| formula | symmetry | case | method | result |
|---|---|---|---|---|
| (010)-oriented Sc2RuSi2 surface | C2/m | terminated by Sc2RuSi2 over Sc2RuSi2 | DFT-r2SCAN | change in distance of the outermost Ru atoms from the slab midplane on relaxation -0.08 Å |
| LaY3O6 | Ia-3 | (100) surface, ending in half a plane of O over half a plane of Y, Y, 2 O, half a plane of O and 2 O | DFT-r2SCAN | change in distance of the outermost O atoms from the slab midplane on relaxation -0.29 Å |
| Ag4SiO4 | P42/n | (100) surface, ending in Ag (out of AgO) over O (out of AgO), Ag, O, Si, O, Ag, AgO, AgO and Ag | DFT-r2SCAN | change in distance of the outermost Ag atoms from the slab midplane on relaxation -0.80 Å |
| (010)-oriented HfV2O6 surface | C2/m | terminated by HfV2O6 over HfV2O6 | r2SCAN+U | change in distance of the outermost V atoms from the slab midplane on relaxation -0.03 Å; change in distance of the outermost Hf atoms from the slab midplane on relaxation -0.28 Å |
| (10-11)-oriented MgCrF6 surface | R-3 | terminated by a half layer of Mg over F | r2SCAN+U | change in distance of the outermost Mg atoms from the slab midplane on relaxation -1.53 Å |
| (021)-oriented CoPt3O6 surface | Cmmm | terminated by 2 O over O | r2SCAN+U | change in distance of the outermost O atoms from the slab midplane on relaxation 0.02 Å |
| (01-12)-oriented BiInS2 surface | R-3m | terminated by S over BiIn | r2SCAN+rVV10 | change in distance of the outermost S atoms from the slab midplane on relaxation 0.10 Å |
| (011)-oriented rubidium dihydrogen phosphite surface | P2_1/c | terminated by H over H and O | DFT-r2SCAN | change in distance of the outermost H atoms from the slab midplane on relaxation 0.38 Å |